CaRhIn4 (space group Pmma, No. 51)
functional: r²SCAN
remark: metallic, and in good metals electrons carry most of the heat
Wiedemann–Franz estimate of κ_e at room temperature: 40 W/m·K
B/G ratio: 1.78
longitudinal wave velocity: 4.06 km s⁻¹
v_t: 2.30 km s⁻¹
average sound speed v_avg: 2.56 km s⁻¹
Debye temperature: 268 K
κ_L,min: 0.60 W/m·K